First-principles data

[DFT-r2SCAN] Al5PAs4 (space group Imm2), (100) surface, 6.0 Å film: computed minimum direct band gap = 0.781 eV